crystal, symmetry, system, method, remark, result
amorphous InGaZnO4, -, "Zn atom (bonded to 4 O; 3.63 Å from the defect) at an O vacancy with one H 4.0 Å away (charge -1; as H on metal; the missing O was bonded to 1 In, 1 Ga and 1 Zn; the metals nearest to the vacant site are Ga at 1.4 Å, In at 1.7 Å, Zn at 2.2 Å, Zn at 3.3 Å and In at 3.5 Å)", HSE06 on r2SCAN geometries, "such values missed their lab check; a learned potential made the glass; metals trap two of the electrons, and in HSE06 such forms are almost never as stable as charge +1", ⁶⁷Zn NMR quadrupolar coupling parameter C_Q -23.7 MHz
gas-phase adduct of Sn(OH)3Cl with H2O preceding protonolysis to Sn(OH)4 and HCl, -, multiplicity: singlet, PW6B95-D3(BJ)//ωB97X-D3(BJ), not checked against measurements, enthalpy change from the free reactants at 298 K -47.2 kJ mol⁻¹
fluorine-terminated rutile GeO2(110) slab (5.6 on-top and 5.6 bridge-site F per nm²) that has adsorbed 1.9 HF per nm², -, "reaction HF(g) → HF(surface, split or whole), simulation cell with a 1.07 nm² cross-section parallel to the surface", r2SCAN+rVV10, not checked against measurements; sensitive to the slab's thickness, average reaction energy from zero to this coverage -0.40 eV; interval-averaged reaction energy (coverage from 0.9/nm² to the current coverage) -0.44 eV
cubic RuSi, "Pm-3m, No. 221", "vacancy-mediated migration of K, replacing silicon, with a silicon-site vacancy as its partner", r²SCAN, not checked against measurements; may not be converged with the cell's size, binding energy of the solute–vacancy pair (positive values mean binding) -0.45 eV
amorphous In-Zn oxide (In:Zn = 2:1), -, "O atom (bonded to 2 In and 2 Zn; to 1 In and 3 Zn without the defect; 3.60 Å from the defect) at interstitial H (charge -1; as a hydroxyl; nearest metals In at 2.2 Å, In at 2.5 Å, Zn at 2.5 Å, In at 2.9 Å and Zn at 3.2 Å)", r²SCAN, "not checked against measurements; a learned potential made the glass; it may ionize in a larger cell; metals trap two of the electrons, and in HSE06 such forms are almost never as stable as charge +1; without the cell's charged background, about 0.2 eV higher per unit of positive charge; with the core hole its sign may differ", initial-state ΔBE(O 1s) vs. the O mean in the defect-free film 0.26 eV; initial-state ΔBE(O 1s) vs. the same atom without the defect 0.01 eV
Ga on Si's site near the interface of SiO2 on the polar faces of Al0.25Ga0.75N, -, "1.2 Å into the amorphous SiO2 from interface 2, the N face, (000-1), of Al0.25Ga0.75N against SiO2, at a site bonded to 1 N + 3 O", TASK, one site in one model; a metastable level in HSE06; the same calculation in HSE06 missed its lab check, (0/-1) charge transition level above the VBM of Al0.25Ga0.75N 0.22 eV
In-Zn-O in the amorphous phase (In:Zn at. ratio 1:2), -, "Zn atom (bonded to 4 O; 2.65 Å from the defect) at interstitial H (charge -1; as a hydroxyl; nearest metals Zn at 2.7 Å, In at 2.7 Å, Zn at 2.8 Å, Zn at 3.1 Å and Zn at 3.1 Å)", r²SCAN, "not checked against measurements; a learned potential made the glass; it may ionize in a larger cell; metals trap two of the electrons, and in HSE06 such forms are almost never as stable as charge +1; includes a lasting rearrangement of the glass; without the cell's charged background, about 0.2 eV higher per unit of positive charge; with the core hole its sign may differ", initial-state ΔBE(Zn 1s) vs. the Zn mean in the defect-free film -0.34 eV; initial-state ΔBE(Zn 1s) vs. the same atom without the defect -0.17 eV
reaction Ti(N(CH3)2)2Cl2* → Ti(N(CH3)2)2Cl* + Cl* on Al-terminated Al3Ti(110) precovered with 2.9 CH3CH(CH2)CH3 per nm², -, 1.4 nm² of surface per periodic cell, harmonic transition-state theory on RPBE//rev-vdW-DF2, "the barrier may be too high, as the path starts above the reactants' lowest state; the layer rearranges into a higher form than its reference, and a lower one may exist; the search may have missed a lower arrangement of the layer; may be too fast, as any rise to the separated fragments isn't counted", log10 of the unblocked reaction probability per gas-surface encounter at 300 °C (no blocking by the layer) -32.9
cubic CHf, "Fm-3m, No. 225", "vacancy-mediated migration of Cr, replacing hafnium, with a hafnium-site vacancy as its partner", optB86b-vdW on r2SCAN geometries, not checked against measurements, binding energy of the solute–vacancy pair (positive values mean binding) 1.14 eV
Ga-Zn-O in the amorphous phase (Ga:Zn at. ratio 5:1), -, "O atom (bonded to 3 Ga; 3.77 Å from the defect) at an O vacancy holding one H (charge +1; as H on metal; the missing O was bonded to 2 Ga and 1 Zn; nearest metals Ga at 2.0 Å, Ga at 2.0 Å, Zn at 2.6 Å, Ga at 3.1 Å and Ga at 3.3 Å)", LAK on r2SCAN geometries, such values missed their lab check; a learned potential made the glass, ¹⁷O quadrupole coupling constant (C_Q) 5.10 MHz
h-BN, "P63/mmc, No. 194", "N_B-N_B complex, in the -1 charge state with spin 1/2, roughly C1 point symmetry, at the measured lattice", r2SCAN on HSE06 geometries, "a lower, rearranged state exists", spin population summed over all B atoms 0.15 electrons; spin population summed over all N atoms 0.85 electrons
"MoSSe homobilayer with atomic sequence Se-Mo-S-S-Mo-Se from the bottom, on the sliding pathway from AbA BcB to AbA CaC", -, "with -2% biaxial strain applied, stacking notation starts at the bottom, capitals mark anions", optB86b-vdW, not checked against measurements; sensitive to the choice of valence shells, Eb 25.46 meV/Å^2; interlayer sliding barrier 15.60 meV per unit cell; sliding barrier per area ΔE/A 1.803 meV/Å^2; maximum lateral force per unit area during interlayer sliding 500 MPa
Si_3≡C• defect near the interface of SiO2 on the polar faces of 4H-SiC, -, "0.8 Å into the 4H-SiC from interface 2, the C face, (000-1), of 4H-SiC against SiO2, total charge +1, reaction: among the atoms of C-H + H in a bond of the channel, a step that breaks C-H and Si-H and forms C-H and C-Si", HISS, one path at one site in one model; the products have a lower arrangement; the same calculation in HSE06 missed its lab check, "relative energy of the final state (reference: neutral DB, H2 gas molecule, hole at EV of 4H-SiC) -2.20 eV"
amorphous GaF3, -, "ligand transfer F* + Hacac → acac* + HF, which hands acac to a top Ga atom (originally bonded to 5 F), simulation cell with a 1.39 nm² cross-section parallel to the surface", r2SCAN+rVV10, this method missed its lab check on barriers; a lower path may exist; one site of one small amorphous model, reaction barrier with respect to the adsorbed reactant 0.86 eV; transition-state energy relative to the separated reactants -0.72 eV; reverse reaction barrier with an intermediate as the initial state 0.49 eV
HfZrO4, Pc, "N on O's site next to Si on Hf's site, polar orthorhombic phase, Hf and Zr in alternate (001) planes, charge 0, spin 1/2, on the O site with 2 Hf and 1 Zr at a mean 2.11 Å, about C1 symmetry, nucleus: O with 1 Si at 1.72 Å, 1 Hf at 2.18 Å and 1 Zr at 2.52 Å, 2.4 Å from the atom with the most spin", HSE06, this charge is never the stable one, smallest-magnitude principal value of the ¹⁷O hyperfine tensor -19.4 MHz; ¹⁷O HFC principal value Aii (second largest in magnitude) -19.9 MHz; largest-magnitude principal value of the ¹⁷O hyperfine tensor -58.1 MHz; core contribution to the ¹⁷O Fermi contact term 10.3 MHz
Zn replacing Hf near the interface of an amorphous HfO2 layer on amorphous In3GaZn2O8, -, "z = 0.9 Å into a-HfO2 (z = 0 at interface 2), bonding neighbors: 8 O", HSE06, one site in one model, "total spin magnetic moment (q = 0) 0.00 μ_B; nearest-neighbor distance of the Zn atom, to O, charge state 0 1.988 Å; intrinsic atomic orbital (IAO) partial charge of Zn in charge state 0 1.52 e"
In-Zn-O in the amorphous phase (In:Zn at. ratio 5:1), -, "O atom (of a hydroxyl; neighbours Zn at 2.17 Å (which has 4 O), In at 2.20 Å (5 O), In at 2.34 Å (3 O); H at 1.009 Å; 1.01 Å from the defect) at interstitial H (charge -1; as a hydroxyl; nearest metals Zn at 2.2 Å, In at 2.4 Å, In at 2.5 Å, In at 2.7 Å and In at 3.1 Å)", r²SCAN, "such values missed their lab check; a learned potential made the glass; the structure isn't a minimum in HSE06; it may ionize in a larger cell; metals trap two of the electrons, and in HSE06 such forms are almost never as stable as charge +1; includes a lasting rearrangement of the glass", ¹⁷O quadrupole coupling constant (C_Q) -3.36 MHz; EFG asymmetry parameter η 0.82
beta-Ga2O3, -, "Va_O-Hf_Ga complex, mean bond lengths 2.00 Å to the 6 O neighbours of the Ga site and 1.87 Å to the 3 Ga neighbours of the O site, net magnetization 1 μB at charge +2 and 0 μB at charge +1, metastable configuration of charge +2", DD-r2SCAN, one charge is never the lowest (negative U); the pair isn't bound at some charges; the host also self-traps holes; such values missed their lab check, vertical photoluminescence energy for hole capture at charge +1 0.90 eV; vertical photoionization energy for hole emission from charge state +2 3.87 eV
hydroxylated anatase TiO2(001) surface (4.7 terminal OH/nm²), -, "surface O atom (bonded to H and 2 Ti; 1.1 Å below the adsorbate-free surface's top heavy atom) beside the adsorbed product of the step O-TiCl3* + H2O → O-TiCl2(OH)* + HCl (earlier: TiCl4 binds at O-H and loses Cl as HCl), surface coverage 0.78 nm⁻²", HSE06 ΔSCF on r2SCAN+rVV10 geometries, "its lab check passed, but had no case like this; the real surface's full reconstruction is left out; the product may have lower forms", binding energy Eb of the oxygen 1s level with respect to the vacuum level of the surface without adsorbates (calibrated to one measured line) 537.27 eV; ΔBE(O 1s) vs. the substrate peak 1.52 eV
shorted MFM stack of RuAl(110)/o-Hf0.5Zr0.5O2(001) (Pca21)/RuAl(110), -, "8 cation planes thick, ordered alloy, CsCl-type RuAl strained to fit the film, abrupt single-domain model, polarization counted from cubic fluorite, with 1/2 O removed for each outermost cation at its top interface, polarized away from the top interface, at the interface that the polarization points away from", r2SCAN+rVV10, not checked against measurements, areal density of O(film)–Al(electrode) contacts 3.8 per nm²; shortest O(film)–Al(electrode) distance 1.83 Å; ⟨d⟩ of O(film)–Al(electrode) contacts 1.85 Å; areal density of O(film)–Ru(electrode) contacts 6.3 per nm²; shortest O(film)–Ru(electrode) distance 2.16 Å; ⟨d⟩ of O(film)–Ru(electrode) contacts 2.23 Å
gaseous SbCl2(OtBu), -, name: (tert-butoxo)dichloroantimony, r2SCAN-D4//ωB97X-D3(BJ), not checked against measurements; the ion is at best metastable, adiabatic IE 9.06 eV
β-N4Si3, -, "Ir_Si defect, charge 0, spin 1/2, about Cs symmetry, nucleus: Ir with 5 N at 1.86 to 2.49 Å, part of the defect and with the most spin", HSE06, "transition-metal guests' couplings missed their lab check; much of the isotropic part may be the PAW potential's error; the PAW potential made test molecules' isotropic parts too large; the orbital term is left out, and may be large; the isotropic part lacks core polarization; in a test radical the isotropic part was over 25% off the all-electron value", principal value of A(¹⁹³Ir) with the smallest absolute value -7.47 MHz; ¹⁹³Ir A-tensor principal component (middle by magnitude) -52.1 MHz; principal ¹⁹³Ir hyperfine coupling constant (largest in magnitude) -88.9 MHz
interstitial H in amorphous In-Y-O with an In/Y atomic ratio of 5/1, -, -, DD-PBE0, "a learned potential made the glass; not checked against measurements; leaves out levels buried in the valence band; some of its traps are shallow in r2SCAN, and may ionise in a larger cell", "site-to-site standard deviation of the filled KS defect state, q = -1, hydroxyl plus two trapped electrons 0.33 eV"
wurtzite AlN, P63mc, "Mg on Al's site next to Y on Al's site, charge 0, spin 1/2, about Cs symmetry, nucleus: Al with 4 N at 1.85 to 1.88 Å, 1.87 Å from the atom with the most spin, mean of 2 alike", DD-PBE0 on HSE06 geometries, -, quadrupole coupling constant CQ(²⁷Al) -5.21 MHz; net spin within the atom's Voronoi cell -0.004 electrons